Simulation summary

Formula  Case  Method  Remark  Enthalpy relative to the separated reactants at 298 K [kJ/mol]
ligand-transfer intermediate in the gas-phase reaction Ti(CH<sub>3</sub>)Cl<sub>3</sub> + BH<sub>3</sub> → TiH(CH<sub>3</sub>)Cl<sub>2</sub> + BH<sub>2</sub>Cl  singlet, both breaking and forming bonds present  r2SCAN-D4//ωB97X-D3(BJ)  not checked against measurements  -67.8